Calculated properties

TaN (P-62m), Au on Ta's site, the lowest of the inequivalent sites; optB86b-vdW on r2SCAN geometries (remark: not checked against measurements; may not be converged with the cell's size); heat of solution of gold (references: bulk Au and bulk Ta): 4.97 eV
(011̄2) GaF₃ with one additional GaF₃ unit, reaction Ga* + 3 F* + SiBr4(g) → GaF2Br(g) + SiFBr3(g) at the added Ga atom (originally bonded to 6 F), surface area of 2.01 nm² per cell; RPBE//r2SCAN+rVV10 (remark: r2SCAN+rVV10 missed its lab check on which materials etch); overall reaction energy per removed atom: -0.07 eV
corundum (Al₂O₃), Hf–Si defect pair (HfAl–SiAl), charge -1, spin 1/2, about C3 symmetry, nucleus: O with 4 Al at 1.83 to 1.99 Å, 4.14 Å from the atom with the most spin, mean of 3 alike; HSE (remark: this charge is never the stable one); ¹⁷O A-tensor eigenvalue of smallest magnitude: -5.11 MHz; intermediate-magnitude principal value of the ¹⁷O hyperfine tensor: -5.14 MHz; largest-magnitude principal value of the ¹⁷O hyperfine tensor: -6.60 MHz; core spin-polarisation contribution to A_iso(¹⁷O): 0.19 MHz
elementary step cyclo[C(CH₂CH₃)(SiI₃)CHCHCHCH]* → cyclo[C(CH₂CH₃)(SiI₂)CHCHCHCH]* + I* on the Co/Si-terminated CoSi₂(110) surface; RPBE//rev-vdW-DF2 (remark: not checked against measurements); ΔE of reaction with adsorbates at infinite separation: -0.89 eV
the gas-phase abstraction Ir(EtCp)(CO)2 + CH3 → Ir(cyclo[C(CHCH3)CHCHCHCH])(CO)2 + CH4; PBE0-D3(BJ)//ωB97X-D3(BJ) (remark: the same calculation in ωB97M-V missed its lab check on activation energies); enthalpy of activation at 298 K (doublet pathway, from separated reactants): 20.3 kJ/mol
gas-phase ion-pair formation e⁻ + HfCl3(hmds) → HfCl3⁻ + hmds⁺ (rearranged) + e⁻, hmds: bis(trimethylsilyl)amido; PBE0-D3(BJ)//ωB97X-D3(BJ) (remark: not checked against measurements); Eth (thermochemical, 0 K): 9.36 eV
second transition state in the aqueous cleavage of the Si-C bond of SiF3-CH2Si(OH)3 (a cluster model of SiC or SiCO) by acid hydrolysis with H3O⁺, 3 further explicit waters, etchant at 1 mol/L, associative path; at this point: Si-C breaks and H transfer; B3LYP-D4/C-PCM; distance between the central Si and the leaving C: 2.047 Å; imaginary-mode frequency νi (magnitude): 1151 cm⁻¹
amorphous In-Ga-Zn oxide (In:Ga:Zn = 3:2:1), Zn atom (bonded to 4 O and 1 H; to 5 O without the defect; 2.11 Å from the defect) at an O vacancy holding one H (charge -1; as H on metal; the missing O was bonded to 2 In, 1 Ga and 1 Zn; nearest metals Ga at 1.9 Å, Zn at 2.1 Å, In at 2.2 Å, In at 2.4 Å and In at 3.6 Å); r²SCAN (remark: such values missed their lab check; a learned potential made the glass; it may ionize in a larger cell; metals trap two of the electrons, and in HSE06 such forms are almost never as stable as charge +1); ⁶⁷Zn C_Q: 18.8 MHz; EFG asymmetry parameter η: 0.75
gaseous SOBr2, name: thionyl bromide; binary-encounter-Bethe (BEB) theory on G0W0 levels//ωB97X-D3(BJ) (remark: not checked against measurements); electron energy at which the ionization cross section peaks: 69 eV
wurtzite AlN with Ca on 16.7% of the cation sites and Hf on 16.7% of the cation sites, (0001) film at -2% biaxial strain, one quasi-random Al32Ca8Hf8N48 cell, lowest unconstrained path found for polarization reversal in 48 formula units; r²SCAN (remark: not checked against measurements); polarisation switching barrier: 36.9 meV per formula unit
second transition state in the aqueous cleavage of the Sn-O bond of Sn(OH)3-OSn(OH)2CH3 (a cluster model of a tin-oxo resist) by HF with H3O⁺, 3 further explicit waters, etchant at 1 mol/L, its parts already together, a path on which the metal first binds the new group; at this point: Sn-O breaks; ωB97M-V/SMD//B3LYP-D4; Sn–O(leaving group) Wiberg bond index: 0.05; IAO charge on the central Sn atom: 2.02 e; intrinsic atomic orbital (IAO) charge of the departing oxygen: -0.91 e
Cu(111) surface, no adsorbates or surface termination groups, reaction ZnEt* → Zn* + Et* (further dissociation; following ZnEt2 → ZnEt* + Et*; the grafted Zn is bonded to three Cu of the surface), A = 0.88 nm² per surface cell; r2SCAN+rVV10 (remark: not checked against measurements; other bonds change too); forward reaction barrier, Ea,fwd: 0.97 eV; reverse activation energy: 0.28 eV
reaction Al(dmap)(CH3)2* → Al(dmap)(CH3)* + CH3* on Al/Cu-terminated θ-CuAl2(101), dmap: 1-dimethylamino-2-propoxide; rev-vdW-DF2 (remark: the surface itself rearranges); transition-state Al–C bond length for the bond being broken: 2.12 Å; magnitude of the imaginary frequency at the transition state in the rigid-slab approximation: 46 cm⁻¹; net Bader charge of the adsorbate at the transition state: -0.34 e; change in forward activation energy on including zero-point energy: -0.02 eV
surface reaction RuCl(CO)_ads → RuCl_ads + CO_ads at the Al/Ru-terminated (110) surface of RuAl; rev-vdW-DF2 (remark: this method missed its lab check; the barrier may be too low, as DFT didn't follow the whole path; an earlier saddle may be higher); forward activation barrier from the adsorbed reactant: 0.40 eV
monoclinic HfO2 (P21/c), In on Hf's site next to interstitial H, charge +1, spin 1/2, about C1 symmetry, nucleus: O with 2 Hf at 2.07 to 2.11 Å and 1 O at 2.32 Å, with the most spin; HSE; p-projected spin magnetization within the atom's PAW sphere: 0.526 electrons
4H-SiC, Cl–vacancy defect pair (ClC–VSi), charge-state-specific ground-state geometry; DD-r2SCAN (remark: not checked against measurements); Ω_rel at q = 0: 7.8 Å³; biaxial strain coefficient of the formation energy, (001) plane, tensile strain positive, charge state q = 0: -172 meV/%; strain derivative of the defect formation energy for uniaxial stress along [100] (tensile strain positive), charge state 0, minimum over defect orientations: -90 meV/%; dE_f/dε for uniaxial stress ∥ [100] (ε > 0 in tension, q = 0, max. over orientations): -51 meV/%
diamond cubic Si (Fd-3m), Zn on Si's site next to interstitial Co, charge 0, spin 1/2, about Cs symmetry, nucleus: Zn with 4 Si at 2.29 to 2.60 Å and 1 Co at 2.40 Å, part of the defect, 2.4 Å from the atom with the most spin; r2SCAN on HSE06 geometries (remark: the ground state is unsure; may be spin-contaminated; the sign means little, as η is near 1); eQV_zz/h (⁶⁷Zn): 36.9 MHz
beta-Ga2O3 (C2/m), Bi on Ga's site, charge +1, spin 1/2, on the Ga site with 6 O at a mean 2.00 Å, about Cs symmetry, nucleus: Ga with 6 O at 1.91 to 2.12 Å, 3.16 Å from the atom with the most spin, mean of 2 alike; HSE; ⁶⁹Ga quadrupole coupling constant: 4.60 MHz; EFG asymmetry parameter η: 0.63; Voronoi spin population of the atom: -0.001 electrons; PAW-sphere s spin population of the atom: -0.001 electrons; p-projected spin magnetization within the atom's PAW sphere: -0.001 electrons; Nd↑ − Nd↓ in the atom's PAW sphere: 0.001 electrons
InGaZnO4 (P2/m), Hf on In's site next to a vacancy of Ga, with its cations ordered, on the In site with 6 O neighbours at a mean 2.19 Å, net spin 1 μB at charge -1 and 0 μB at charge -2; HSE (remark: the carrier changes its orbital on the way; such barriers missed their lab check, and real ones can be far lower); classical activation energy for electron capture at charge -1, from the CC diagram: 0.02 eV; Marcus electron-capture barrier, q = -1: 0.06 eV; ΔEb for h⁺ capture (Marcus), initial charge state -2: 0.02 eV
H_i in a-Sn-Zn-O (Sn:Zn = 1:1), N = 155 atoms, sample 2; DD-PBE0 + transition-state theory with r2SCAN prefactors (remark: a learned potential made the glass; the activation energy is too high, to judge by measurements on In-Ga-Zn oxides); activation energy for defect diffusion (charge +1, 100–400 °C): 1.11 eV; lg(D0 / cm² s⁻¹), charge state +1, Arrhenius fit over 100–400 °C: -2.2
polar orthorhombic (Pca21) Hf₀.₂₅Zr₀.₇₅O₂ with Sr on 3.12% of the cation sites and compensating vacancies on 1.56% of the O sites, mechanically free, single SQS configuration Zr₂₄Hf₇SrO₆₃, uniform polarization flip, spacer layers turn polar and polar layers turn into spacers; r2SCAN+rVV10; average anion displacement relative to the cations: 0.536 Å; effective charge per anion over the polarisation reversal path: -1.96 e
reaction TiCpCl3* → TiCpCl2* + Cl* on Al-terminated γ-TiAl(110) precovered with 6.6 H per nm², in-plane cell area 1.37 nm²; harmonic transition-state theory on RPBE//rev-vdW-DF2 (remark: counts from the reactant's rearranged layer; the top may be too high, as its layer is in a higher form than the reactant's; may be too fast, as any rise to the separated fragments isn't counted); decadic logarithm of the reactive sticking coefficient at 300 °C in the absence of blocking by the layer: -1.2
gaseous CoH, name: cobalt monohydride; binary-encounter-Bethe (BEB) theory on G0W0 levels//ωB97X-D3(BJ) (remark: not checked against measurements); σ_ion (total, electron impact, 8 eV): 0.0310 Å²; σ_ion (total, electron impact, 10 eV): 0.255 Å²; σ_ion (total, electron impact, 12 eV): 0.678 Å²; σ_ion (total, electron impact, 15 eV): 1.39 Å²; σ_ion (total, electron impact, 20 eV): 2.33 Å²; σ_ion (total, electron impact, 30 eV): 3.50 Å²
wurtzite AlN (P63mc), Ge on Al's site next to Li on Al's site, charge +1, spin 1, about C1 symmetry, nucleus: Al with 4 N at 1.86 to 1.90 Å, 4.61 Å from the atom with the most spin; HSE (remark: the ground state is unsure; the isotropic part lacks core polarization); smallest-magnitude principal value of the ²⁷Al hyperfine tensor: -12.7 MHz; principal ²⁷Al hyperfine coupling of second-largest magnitude: -14.4 MHz; largest-magnitude principal value of the ²⁷Al hyperfine tensor: -14.8 MHz
the aqueous cleavage of the In-O bond of InF2(H2O)-OIn(OH)2(H2O) (a cluster model of In2O3) by H3PO4, 3 further explicit waters, etchant at 1 mol/L, a path on which the metal first binds the new group; ωB97M-V/SMD//B3LYP-D4 (remark: this method missed its lab check; the metal has fewer neighbors than in many solids, so may react far more easily than its film; the metal may hold too few waters; ωB97M-V's barriers on metals are below measured ones; forms with a further bridge, which can be much lower, were left out); free energy of activation ΔG_act (25 °C, max. rise from reactants or any prior minimum, even off-path): 33.6 kJ/mol; per-bond log10 TST rate (rate in s⁻¹) for 1 M etchant at T = 25 °C: 6.9
amorphous ternary oxide containing indium and zinc in a mole ratio of 1 to 2, Zn atom (with a share of the trapped electrons; neighbours O at 1.99, 2.00 and 2.44 Å; nearest metal Zn at 2.41 Å; 1.46 Å from the defect) at an O vacancy with one H 2.9 Å away (charge -1; as H on metal; the missing O was bonded to 1 In and 3 Zn; the metals nearest to the vacant site are Zn at 1.5 Å, Zn at 1.6 Å, Zn at 1.9 Å, In at 2.7 Å and In at 2.9 Å); LAK on r2SCAN geometries (remark: such values missed their lab check; a learned potential made the glass; metals trap two of the electrons, and in HSE06 such forms are almost never as stable as charge +1); ⁶⁷Zn C_Q: 31.7 MHz; EFG asymmetry parameter η: 0.70
Ge-doped BP (F-43m, 3.12% of P sites substituted, 1.3×10²¹ cm⁻³), periodic charge-neutral doping, pristine r2SCAN lattice constants, SOC not included; r²SCAN (remark: not checked against measurements); hole Fermi energy Ev − EF of the undoped host at equal hole density in the rigid-band approximation: 0.357 eV; Fermi-level density of states N(EF) for the same number of holes in rigid host bands: 5.9e+21 per eV per cm³
the aqueous cleavage of the Si-F bond of Si(OH)3-F by water, no further explicit waters, etchant at 1 mol/L, associative path; LC-ωPBE-D3(BJ)/SMD//B3LYP-D4 (remark: this method missed its lab check); relative Gibbs energy of the pre-reactive complex (25 °C, separated reactants as zero): 6.7 kJ/mol; ΔG of the adduct intermediate with respect to the separate reactants at 25 °C: 40.2 kJ/mol; ΔG(TS2, Si–F cleavage + H transfer) vs. separated reactants at 25 °C: 130.7 kJ/mol; ΔGPC relative to isolated reactants (T = 25 °C): 39.0 kJ/mol
amorphous ternary oxide containing gallium and zinc in a mole ratio of 1 to 1, O atom (bonded to 2 Ga and 1 Zn; to 2 Ga and 2 Zn without the defect; 3.03 Å from the defect) at an O vacancy (charge +2; the missing O was bonded to 1 Ga and 3 Zn; nearest metals Ga at 2.1 Å, Zn at 2.7 Å, Zn at 2.8 Å, Zn at 2.9 Å and Ga at 3.2 Å); LAK on r2SCAN geometries (remark: such values missed their lab check; a learned potential made the glass; includes a lasting rearrangement of the glass); ¹⁷O NMR quadrupolar coupling parameter C_Q: 5.60 MHz
extra Mn atom in OSG (SiCOH) with a methyl group on every Si, charge state +2, EF at midgap, averaged over the lowest-energy site of each cell; r²SCAN (remark: not checked against measurements; the glass is a bond-switching model); solution energy with bulk manganese as the reference state: 2.97 eV; solution energy relative to a free Mn atom: -0.25 eV
ordered Hf₀.₅Zr₀.₅O₂ (Pc), Ti–Y defect pair (TiHf–YZr), polar orthorhombic phase, Hf and Zr in alternate (001) planes, charge 0, spin 1/2, about C1 symmetry, nucleus: O with 1 Ti at 1.93 Å, 1 Zr at 2.29 Å and 1 Hf at 2.46 Å, 2.23 Å from the atom with the most spin; r2SCAN on HSE06 geometries (remark: a lower, rearranged state exists); eQV_zz/h at the ¹⁷O nucleus: -6.70 MHz; Voronoi spin population of the atom: 0.469 electrons
gaseous Cr(CO)5(N2), name: pentacarbonyl(dinitrogen)chromium; ωB97M-V without VV10//ωB97X-D3(BJ); molecular dipole moment: 1.60 D